Computed values

- hydroxylated β-Ga2O3(010) surface (5.8 terminal OH nm⁻², 5.8 bridging OH nm⁻²), reaction O-H* + Sn(OMe)4 → O-Sn(OMe)3* + MeOH (first ligand exchange), 1.37 nm² surface cell: r2SCAN+rVV10 length of the newly formed Sn-O bond in the product 2.13 angstrom